With HSE06 hybrid DFT, we obtain for InSb3Se2Te4 (Cm) (remark: doubtful: the step to a band edge, which was taken from another method's bands, may not hold here) a theoretical bandgap of 0.22 eV.